ordered Mg2Ge0.5Si0.5O4 in F-43m, No. 216 was studied in PBEsol+U, where its calculated VBM–CBM gap equals 3.91 eV.
Within GGA-PBEsol, Au4InSn in C2 (+1.6% biaxial strain in the (001) plane) is found to have a calculated VBM–CBM gap of 0.00 eV.
Within HSE06@PBE, a 2D form of ordered Sn0.5Ge0.5Se0.5Te0.5 (+0.8% uniaxial strain in its plane, at right angles to a shortest lattice vector) (remark: doubtful: the step to a band edge, which was taken from another method's bands, may not hold here) is found to have a calculated VBM–CBM gap of 0.84 eV.
Within PW91, ZrTaF6 in Fm-3m, No. 225 is found to have a calculated VBM–CBM gap of 0.00 eV.